First-principles data

transition-state theory on optB88-vdW//r²SCAN+rVV10 predicts that the reaction Ru(acac)3 → C15H20O6Ru* + H* (by C-H scission; Ru(acac)3 = tris(acetylacetonato)ruthenium) at a full inhibitor layer of butanethiol (bound by BuSH → C4H9S* + ½ H2; 5.7 per nm²), less one molecule per cell, on Ru (0001), bare (1.57 nm² cell, gas at 10 Pa) (remark: not checked against measurements; with estimated vibrations) has an Arrhenius parameter E<sub>a</sub> for the rate constant from the adsorbed state at 250 °C of 1.55 eV, a log10(k/s⁻¹) from the adsorbed state at 250 °C of -5.9 and a log10 of the reactive sticking coefficient at 250 °C of -13.7.
transition-state theory on optB88-vdW//r²SCAN+rVV10 predicts that the reaction Ta(NtBu)(NMe2)3 → C10H26N4Ta* + H* (by C-H scission; Ta(NtBu)(NMe2)3 = (tert-butylimido)tris(dimethylamido)tantalum) at a full inhibitor layer of aniline (bound by aniline → C6H6N* + ½ H2; 2.7 per nm²), less one molecule per cell, on bare W(110) (1.48 nm² cell, gas at 10 Pa) (remark: not checked against measurements; its electronic state is in doubt; with estimated vibrations) has an Arrhenius parameter E<sub>a</sub> for the rate constant from the adsorbed state at 250 °C of 0.55 eV and a log10(k/s⁻¹) from the adsorbed state at 250 °C of 3.8.
transition-state theory on r²SCAN+rVV10 predicts that the reaction O-H* + HfCl4 → O-HfCl3* + HCl at a full inhibitor layer of dichlorodimethylsilane (bound by SiMe2Cl2 + H* → SiC2H6Cl* + HCl; 3.3 per nm²) on amorphous HfO<sub>2</sub> with 6.7×10¹⁴ OH/cm² (1.19 nm² cell, gas at 10 Pa) (remark: not checked against measurements; one patch of a glass that a learned potential made; with estimated vibrations) has an Arrhenius parameter E<sub>a</sub> for the rate constant from the adsorbed state at 250 °C of 2.00 eV, a log10(A / s⁻¹) for the reaction from the adsorbed state at 250 °C of 13.1, a log10(k/s⁻¹) from the adsorbed state at 250 °C of -6.2, a log10 of the rate constant of the reverse reaction in s⁻¹ at 250 °C of -0.6, an Arrhenius activation energy of the gaseous product's desorption step, 250 °C of 0.17 eV and a base-10 logarithm of the Arrhenius A factor for release of the gaseous product from the surface, in s⁻¹, at 250 °C of 14.2.
transition-state theory on ωB97M-V//r²SCAN+rVV10 predicts that the reaction Ru(PhEt)* + H2 → Ru(PhEt)(H2) (which leaves the surface, with the co-reactant's H-H bond parted) on amorphous Si3N4 with 4.3 NH2 and 4.3 NH per nm², carrying the product of Ru(PhEt)(Et-chd) → Ru(PhEt)* + Et-chd (1.16 nm² cell, gas at 10 Pa) (remark: not checked against measurements; a higher saddle may lie on the way; a lower path may exist; a spin crossing wasn't calculated; an upper limit; includes a rearrangement of the surface; its edge-sharing tetrahedra may be unusually reactive; its electronic state is in doubt; one patch of a glass that a learned potential made; the precursor's own reaction is doubtful; the reference surface relaxed to a lower form; the slab has a lower form; the surface rearranged as it relaxed) has an Arrhenius parameter E<sub>a</sub> for the rate constant from the adsorbed state at 250 °C of 0.65 eV and a log10(k/s⁻¹) from the adsorbed state at 250 °C of 4.5.
transition-state theory on r²SCAN+rVV10 gives the reaction CCTBA → Co2(CO)5(C6H10)* + CO (CCTBA = dicobalt hexacarbonyl tert-butylacetylene) at a full inhibitor layer of (dimethylamino)trimethylsilane (bound by SiMe3(NMe2) + H* → SiC3H9* + C2H7N; 2.8 per nm²) on amorphous SiO<sub>2</sub> with 4.1×10¹⁴ OH/cm² (1.45 nm² cell, gas at 10 Pa) (remark: not checked against measurements; from a constrained structure, not a true saddle; one patch of a glass that a learned potential made; the slab has a lower form; with estimated vibrations) an Arrhenius parameter E<sub>a</sub> for the rate constant from the adsorbed state at 250 °C of 4.35 eV, a log10(A / s⁻¹) for the reaction from the adsorbed state at 250 °C of 14.6, a log10(k/s⁻¹) from the adsorbed state at 250 °C of -27.4 and a log10 of the reactive sticking coefficient at 250 °C of -41.3.
transition-state theory on rev-vdW-DF2//r²SCAN+rVV10 gives the reaction HfCp(OMe)3 → Hf(C5H5)(OMe)2* + OMe* (HfCp(OMe)3 = (cyclopentadienyl)trimethoxohafnium) at a full inhibitor layer of butanethiol (bound by BuSH → C4H9S* + ½ H2; 6.1 per nm²), less one molecule per cell, on bare Cu(111) (1.48 nm² cell, gas at 10 Pa) (remark: not checked against measurements; the inhibitors move aside, over an unknown barrier; with estimated vibrations) an Arrhenius parameter E<sub>a</sub> for the rate constant from the adsorbed state at 250 °C of 3.05 eV, a log10(k/s⁻¹) from the adsorbed state at 250 °C of -18.9 and a log10 of the forward turnover frequency in s⁻¹ at 250 °C, neglecting the reverse reaction of -27.8.
transition-state theory on rev-vdW-DF2//r²SCAN+rVV10 gives the reaction [C4H9S]* + InMe3 → Me* + [C4H9S]InMe2 (InMe3 = trimethylindium) at a full inhibitor layer of butanethiol (bound by BuSH → C4H9S* + ½ H2; 5.6 per nm²) on clean TiN(100) (1.78 nm² cell, gas at 10 Pa) (remark: not checked against measurements; from a constrained structure, not a true saddle; its electronic state is in doubt; the constraint may raise the top; the reference layer relaxed to a lower form; with estimated vibrations) an Arrhenius parameter E<sub>a</sub> for the rate constant from the adsorbed state at 250 °C of 2.18 eV and a log10(k/s⁻¹) from the adsorbed state at 250 °C of -9.8.